{"compound": "amorphous In-Ga-Zn oxide (In:Ga:Zn = 1:2:1)", "system": "Ga atom (bonded to 4 O; to 5 O without the defect; 2.28 Å from the defect) at an O vacancy (charge 0; the missing O was bonded to 2 Ga and 1 Zn; nearest metals Zn at 1.6 Å, Ga at 1.7 Å, Ga at 2.3 Å, Ga at 2.8 Å and Zn at 3.7 Å)", "method": "r2SCAN", "remark": "not checked against measurements; a learned potential made the glass; with the core hole its sign may differ", "initial-state Ga 1s binding energy relative to the average for gallium in the defect-free film [eV]": 0.24, "ΔEB(Ga 1s, initial state) with respect to the same site in the defect-free cell [eV]": 0.17}
{"compound": "a-InGaO (In:Ga = 1:5)", "system": "Ga atom (bonded to 5 O; 3.11 Å from the defect) at interstitial H (charge -1; as H on metal; nearest metals Ga at 1.5 Å, In at 2.2 Å, Ga at 2.7 Å, Ga at 3.1 Å and Ga at 3.2 Å)", "method": "r2SCAN", "remark": "not checked against measurements; a learned potential made the glass; usually not the lowest form at this charge; without the cell's charged background, about 0.2 eV higher per unit of positive charge; with the core hole its sign may differ", "initial-state Ga 1s binding energy relative to the average for gallium in the defect-free film [eV]": 0.11, "ΔEB(Ga 1s, initial state) with respect to the same site in the defect-free cell [eV]": 0.00}
{"compound": "amorphous In-Ga-Zn-O (In:Ga:Zn = 2:3:1)", "system": "Ga atom (bonded to 5 O; to 4 O without the defect; 2.50 Å from the defect) at interstitial H (charge +1; as a hydroxyl; nearest metals Ga at 2.3 Å, Ga at 2.5 Å, Ga at 2.5 Å, Ga at 2.9 Å and Zn at 3.0 Å)", "method": "r2SCAN", "remark": "not checked against measurements; a learned potential made the glass; includes a lasting rearrangement of the glass; without the cell's charged background, about 0.2 eV higher per unit of positive charge; with the core hole its sign may differ", "initial-state Ga 1s binding energy relative to the average for gallium in the defect-free film [eV]": 0.51, "ΔEB(Ga 1s, initial state) with respect to the same site in the defect-free cell [eV]": 0.14}
{"compound": "amorphous In-Ga-Zn oxide (In:Ga:Zn = 1:4:1)", "system": "Ga atom (bonded to 5 O; 3.50 Å from the defect) at interstitial H (charge +1; as a hydroxyl; nearest metals Ga at 2.4 Å, Zn at 2.5 Å, Ga at 3.1 Å, Ga at 3.2 Å and Ga at 3.3 Å)", "method": "r2SCAN", "remark": "not checked against measurements; a learned potential made the glass; includes a lasting rearrangement of the glass; without the cell's charged background, about 0.2 eV higher per unit of positive charge; with the core hole its sign may differ", "initial-state Ga 1s binding energy relative to the average for gallium in the defect-free film [eV]": -0.05, "ΔEB(Ga 1s, initial state) with respect to the same site in the defect-free cell [eV]": 0.02}
{"compound": "a-GaZnO (Ga:Zn = 5:1)", "system": "Ga atom (bonded to 4 O; 3.85 Å from the defect) at interstitial H (charge -1; as H on metal; nearest metals Ga at 1.6 Å, Ga at 2.3 Å, Ga at 2.8 Å, Ga at 2.9 Å and Zn at 3.0 Å)", "method": "r2SCAN", "remark": "not checked against measurements; a learned potential made the glass; usually not the lowest form at this charge; without the cell's charged background, about 0.2 eV higher per unit of positive charge; with the core hole its sign may differ", "initial-state Ga 1s binding energy relative to the average for gallium in the defect-free film [eV]": 0.13, "ΔEB(Ga 1s, initial state) with respect to the same site in the defect-free cell [eV]": -0.06}
{"compound": "a-InGaO (In:Ga = 1:2)", "system": "Ga atom (bonded to 5 O; 3.40 Å from the defect) at an O vacancy (charge 0; the missing O was bonded to 2 In and 1 Ga; nearest metals Ga at 1.5 Å, In at 1.8 Å, In at 2.3 Å, Ga at 3.4 Å and Ga at 3.4 Å)", "method": "r2SCAN", "remark": "not checked against measurements; a learned potential made the glass; with the core hole its sign may differ", "initial-state Ga 1s binding energy relative to the average for gallium in the defect-free film [eV]": 0.11, "ΔEB(Ga 1s, initial state) with respect to the same site in the defect-free cell [eV]": 0.04}
{"compound": "amorphous InGaZnO4 of low density (5.53 g/cm³)", "system": "Ga atom (bonded to 4 O; 3.01 Å from the defect) at an O vacancy with one H 2.5 Å away (charge -1; as H on metal; the missing O was bonded to 4 In; the metals nearest to the vacant site are In at 1.9 Å, In at 2.0 Å, In at 2.5 Å, In at 2.7 Å and Ga at 3.6 Å)", "method": "r2SCAN", "remark": "not checked against measurements; a learned potential made the glass; metals trap two of the electrons, and in HSE06 such forms are almost never as stable as charge +1; includes a lasting rearrangement of the glass; without the cell's charged background, about 0.2 eV higher per unit of positive charge; with the core hole its sign may differ", "initial-state Ga 1s binding energy relative to the average for gallium in the defect-free film [eV]": -0.08, "ΔEB(Ga 1s, initial state) with respect to the same site in the defect-free cell [eV]": -0.19}
{"compound": "amorphous In-Ga oxide (In:Ga = 2:1)", "system": "Ga atom (bonded to 5 O; 3.18 Å from the defect) at interstitial H (charge +1; as a hydroxyl; nearest metals In at 2.5 Å, In at 2.6 Å, In at 2.8 Å, Ga at 2.8 Å and In at 3.1 Å)", "method": "r2SCAN", "remark": "not checked against measurements; a learned potential made the glass; without the cell's charged background, about 0.2 eV higher per unit of positive charge; with the core hole its sign may differ", "initial-state Ga 1s binding energy relative to the average for gallium in the defect-free film [eV]": 0.12, "ΔEB(Ga 1s, initial state) with respect to the same site in the defect-free cell [eV]": 0.08}